MS-B86bl predicts that tetragonal Al₄As₃Sb (P4̄m2, No. 115) has an E_form of -0.43 eV atom⁻¹. DFT-LDA gives InSbSe3 (Cmc21) an E_form of -0.36 eV atom⁻¹. HSE06 hybrid DFT gives hexagonal CaAu₃SnGe (P6̄m2, No. 187) an E_form of -0.23 eV atom⁻¹. HSE06 hybrid DFT predicts that CsMgN3O6 (R3) has an E_form of -0.84 eV atom⁻¹. HSE06 hybrid DFT gives TaNbC2 (I41/amd) (remark: doubtful: it includes the strain energy of another functional's geometry) an E_form of -0.73 eV atom⁻¹. DFT (PBEsol) gives KRb3Mg4Bi4 (I4mm) an E_form of -0.50 eV atom⁻¹. r2SCAN meta-GGA predicts that monoclinic LaScIn₂N₄ (C2/m, No. 12) has an E_form of -0.83 eV atom⁻¹. PET-OMAD-S (machine-learned potential) gives tetragonal MgZr₂Rh (P4mm, No. 99) an E_form of -0.38 eV atom⁻¹. r²SCAN+SOC predicts that cubic CaMgLa₂ (Fm3̄m, No. 225) has an E_form of 0.00 eV atom⁻¹. r2SCAN meta-GGA predicts that InGaPSb (Pm) has an E_form of -0.26 eV atom⁻¹. PET-OMat-S (machine-learned potential) gives trigonal CaLaPd₂As₂ (P3̄m1, No. 164) an E_form of -1.12 eV atom⁻¹. r2SCAN meta-GGA predicts that trigonal Ca₂MgTe₃ (P3̄m1, No. 164) has an E_form of -1.59 eV atom⁻¹. SCAN gives hexagonal NaMgP (P6̄m2, No. 187) an E_form of -0.55 eV atom⁻¹. r²SCAN-L gives trigonal Hf₂CoPtGe₂ (P3m1, No. 156) an E_form of -0.69 eV atom⁻¹. r2SCAN meta-GGA predicts that cubic ScAuZnAl (F4̄3m, No. 216) has an E_form of -0.58 eV atom⁻¹. HSE06+D3(BJ) gives monoclinic Zr₂TiS₃H₃I₃ (Cm, No. 8) an E_form of -1.27 eV atom⁻¹.